When BaPdAs(10-11) surface (P-6m2, hexagonal) is calculated with RPBE, the adsorption energy of H by RPBE is -0.12 eV, the adsorption energy of O by RPBE is -0.15 eV and the adsorption energy of H less that of O by RPBE is 0.04 eV.
When the (105) surface of Fe2Ni3 (I4/mmm) (slab: large) is calculated with RPBE, the adsorption energy of H by RPBE is -0.475 eV.
When NdMg<sub>2</sub>Ag(110) surface (Fm-3m, cubic) (slab: large) is calculated with RPBE, the adsorption energy of H by RPBE is -0.715 eV.
When ordered Ta<sub>0.6</sub>Nb<sub>0.4</sub> (I4/mmm, tetragonal) is calculated with RPBE, the adsorption energy of H by RPBE is -0.86 eV.
We ran RPBE on MnIr<sub>7</sub>(111) surface (Fm-3m, cubic) and found that its adsorption energy of H by RPBE is -0.41 eV, its adsorption energy of O by RPBE is 0.43 eV and its adsorption energy of H less that of O by RPBE is -0.83 eV.
We ran RPBE on Sc<sub>3</sub>TiN<sub>4</sub>(201) surface (Cmmm, orthorhombic) and found that its adsorption energy of H by RPBE is 0.31 eV.
When the (010) surface of Fe6GaAl5 (C2/m) (slab: large) is calculated with RPBE, the adsorption energy of H by RPBE is -0.293 eV.
When Sc<sub>2</sub>GaAs(010) surface (Cmcm, orthorhombic) is calculated with RPBE, the adsorption energy of H by RPBE is 0.85 eV.
When Cu<sub>2</sub>HgGeTeSe<sub>3</sub>(001) surface (Cm, monoclinic) is calculated with RPBE (remark: relaxed again to a volume 10% larger than its try's), the adsorption energy of H by RPBE is 0.87 eV.
When NbFeB(11-21) surface (P-62m, hexagonal) is calculated with RPBE, the adsorption energy of H by RPBE is -0.946 eV.
We ran RPBE on the (0001) surface of RbIn (R-3m) and found that its adsorption energy of H by RPBE is 0.263 eV, its adsorption energy of CO by RPBE is -0.13 eV and its adsorption energy of H less that of CO by RPBE is 0.40 eV.
When Ga<sub>2</sub>GeTe(110) surface (I-42d, tetragonal) is calculated with RPBE, the adsorption energy of H by RPBE is 0.33 eV.